DFT results

EAM (force field) run on Pd4Au2Cu5 [C2/m], (100) surface, 12.8 Å film finished: surface energy γ = 1.7 J/m^2
PET-OMAD-S (machine-learned potential) run on Hf4AlP [P4/mcc], (1 0 1)-oriented surface, 4.1 Å thick layer finished: surface energy γ = 1.9 J/m^2